Simulation summary

With PBE0@PBE, we obtain for ordered CdSe$_{0.5}$S$_{0.5}$ (space group P$\bar{4}$m2, No. 115) a calculated smallest direct gap of 2.356 eV. With DFT (PBE), we obtain for BeZnO2 (space group Pmn21) (-2% biaxial strain in the (001) plane) a calculated band gap of 2.30 eV.